Calculated properties

[r²SCAN] Au2Nb3 (space group #139): resistivity–mean free path product along the worst axis = 22.4 ×10⁻¹⁶ Ω m²
[r²SCAN+rVV10] BiBa2Te4 (space group #12): resistivity–mean free path product along the worst axis = 289 ×10⁻¹⁶ Ω m²